Q: What does DFT (PBEsol) give for NaCd12In [Fm-3c]?
A: The formation energy is 0.00 eV per atom.

Task: estimate the r2SCAN meta-GGA result for Li₈Sb [P3̄m1, #164].
Answer: net magnetic moment 0.00 μB per atom

Q: What does r2SCAN meta-GGA give for Co₂ZrH₄ [Fd3̄m, #227]?
A: The volume is 7.6 Å³ per atom.

Task: estimate the r2SCAN's bands fitted to HSE06's (with spin-orbit coupling) result for RuTe2 [Pa-3] (temperature: 600, bands: hse06, doping: 21).
Answer: band gap of the bands used, in HSE06 with spin-orbit coupling, negative for an overlap 0.72 eV

Q: What does r2SCAN meta-GGA give for WMoO6 [P-1]?
A: The static dielectric constant is 36.9.

Q: What does r2SCAN meta-GGA give for Mo₃Si₂ [P4/mbm, #127]?
A: The calculated band gap is 0.00 eV.

In experiments on AlCuO2 (delafossite, R-3m), the linear thermal expansion coefficient is 4.1 10⁻⁶/K (along c).
Task: estimate the r2SCAN, quasi-harmonic to first order result for 2H-AlCuO₂.
Answer: thermal expansion along c at 300 K by r2SCAN 2.1 10⁻⁶/K

Q: What does r2SCAN, from the Fermi surface give for Cd₃Au₄Mg [Im3̄m, #229]?
A: The mean plasma frequency is 8.54 eV.

Q: What does the Boltzmann equation for a metal (r2SCAN, scaled by Ziman's formula, with PBEsol's spin-orbit correction) give for SnIr [P6̄2m, #189] (spin-orbit: if heavy)?
A: The phonon-limited resistivity at 77 K by Ziman's formula in r2SCAN, with any correction for spin-orbit coupling is 1.35 μΩ cm.

As measured, NiP2 (C2/c) has a formation enthalpy of -40 kcal/mol (298 K).
Q: What does r2SCAN meta-GGA give for monoclinic NiP2 [C2/c]?
A: The formation energy is -0.42 eV per atom.

Task: estimate the r2SCAN meta-GGA result for Ag₂Li₃F₄ [R3̄m, #166].
Answer: shear modulus 36 GPa and Young's modulus 94 GPa

Task: estimate the MPB, on r2SCAN+rVV10 with the gap of HSE06 result for In₄Te₇Se₃ [Pm, #6].
Answer: least pitch of two waveguides at 1550 nm 917 nm

Task: estimate the r2SCAN+rVV10 result for BiGeTe₃ [Cmc2₁, #36].
Answer: shear modulus 13 GPa and Young's modulus 32 GPa

Task: estimate the r2SCANh result for TiNaOF₃ [Cmc2₁, #36].
Answer: calculated least direct gap 3.83 eV, density 3.01 g/cm³ and energy above competing phases 44 meV/atom

Task: estimate the r2SCAN meta-GGA result for Be₂Pt₂Na [I4/mmm, #139].
Answer: phonon-limited resistivity at 300 K along the best direction in r2SCAN 18.30 μΩ cm, ratio of the highest to the lowest resistivity by direction in r2SCAN 1.78, phonon-limited resistivity at 77 K by Ziman's formula in r2SCAN 3.64 μΩ cm, rise of the phonon-limited resistivity with temperature at 300 K in r2SCAN 0.374 % per K, Drude lifetime of the electrons at 300 K in r2SCAN 7.9 fs and plasma energy in r2SCAN 5.38 eV

Q: What does DFT (PBEsol) give for InHgNi₂ [Fm3̄m, #225]?
A: The formation energy is -0.02 eV per atom.